CrMoN2 (P-3m1) / MACE-MPA-0 (machine-learned potential) / C44: 196.8 GPa / Poisson's ratio from the Hill-averaged bulk and shear moduli: 0.298 / polycrystalline longitudinal sound velocity: 9.189 km/s / v_t (polycrystal): 4.927 km/s / θ_D^el: 780.0 K
SiC (R-3m) / LDA / crystallographic density D_x: 3.116 g cm⁻³ / ⟨d_NN⟩: 1.739 angstrom / lattice constant a: 3.057 angstrom / lattice parameter c: 15.84 angstrom / average C-site bond length (4 nearest neighbors): 1.813 angstrom; vs experiment: SiC (6H, P63mc): density 3.22 g/cm³ (ceramic, hot pressed, 92% 6H with minor other polytypes, minimal porosity)
KLiTa2O6 (R3) / SevenNet-0+D3(BJ) (machine-learned potential) / formation enthalpy: -2.72 eV atom⁻¹
HfTi2VN4 (P2/m) / AM05 / density of electronic states g(E) within roughly 0.2 eV on either side of the Fermi level: 0.486 states/eV per atom / spin polarisation of the electronic states near the Fermi level: -0.13 % / maximum site-projected spin moment: 0.163 μ_B
AlB3N2As2 (Pmm2) / PBEsol / hole effective mass (harmonic mean over directions): 0.300 m₀
Y3InGaN5 (R3m) / HSE03 / calculated bandgap: 2.09 eV
Sr2CaTi2O7 (I4mm) / rigid-ion Morse (force field) / lowest zone-center optical phonon frequency (negative if imaginary): 93.12 1/cm
AgInBr2 (P-3m1) / B3LYP / calculated E_g (direct): 2.992 eV
PbSi5N8 (R-3m) / PBE / lattice constant a: 5.701 angstrom / lattice parameter c: 14.39 angstrom / crystallographic density D_x: 5.654 g cm⁻³ / ⟨d_NN⟩: 1.873 angstrom / shortest bond length from N to its first coordination sphere: 1.792 angstrom / maximum distance from N to its first-shell neighbors: 2.150 angstrom
Hf2ZrSiO8 (Cm) / PBE / lattice constant a: 15.77 angstrom / lattice constant b: 3.213 angstrom / lattice parameter c: 6.173 angstrom / crystallographic density D_x: 6.416 g cm⁻³ / ⟨d_NN⟩: 1.895 angstrom / lattice angle β of the conventional cell: 91.40 deg
LiSbCr4O8 (Imm2) / SevenNet-0 (machine-learned potential) (remark: doubtful; without LO-TO splitting) / maximum zone-center phonon frequency (no LO-TO splitting): 599 1/cm
ScAuZn (Cmcm) / PBEsol / θ_D^el: 262.0 K
ordered In0.25Al0.75As (R3m), biaxial ε_∥ = -0.8%, (0001) plane / PBE / hole effective mass (harmonic mean over directions): 0.190 m₀ / strain energy per atom: 1.406 meV per atom / mean in-plane stress (negative in compression): -1.127 GPa
YCoGa5 (P4/mmm) / PBE / lowest zone-center optical phonon frequency (negative if imaginary): 84.09 1/cm
Hf5SiN8 (I-4) / HSE06@PBE / calculated E_g (direct): 2.739 eV
InSbS3, 2D sheet, using the BiSbS3 cell parameters / revTPSS / calculated E_g (direct): 1.893 eV